PBE0-D3(BJ) gives gaseous Hf(NMe2)4(OH2) (remark: a species has a lower, rearranged form) a smallest Hf-N interatomic distance, central atom to ligand of 2.046 Å, a maximum centre–ligand Hf–N bond distance of 2.089 Å, a Hf-O bond length (central atom to ligand) of 2.549 Å, an IAO charge on the central Hf of 1.40 e and a QTAIM charge on the central Hf of 2.49 e.